{"formula": "trigonal LiTa6Nb12C15S6", "sg": "P-31m", "xc": "r2SCAN", "total magnetic moment per atom [μ_B/atom]": 0.00}